First-principles data

Ta2PdS6, W substituting for Ta in a sheet, 25% W
functional: GGA-PBEsol
density of electronic states g(E) within roughly 0.4 eV on either side of the Fermi level: 0.179 states/eV per atom

B20 rhodium germanide [P2_13, no. 198], neutral germanium antisite on the rhodium site (Ge_Rh), in the rhodium-rich limit, using a cell of 32 atoms
functional: r²SCAN
formation energy: 4.7 eV

ordered In0.5Ga0.5S [R3m, no. 160], 2D form, 1 monolayer
functional: HSE06@PBE
remark: doubtful
ionization potential: 6.8 eV

(11-20) ordered In0.25Al0.75N surface [P3m1, no. 156], 4.8 Å thick film
functional: DFT-LDA
ionization potential: 5.5 eV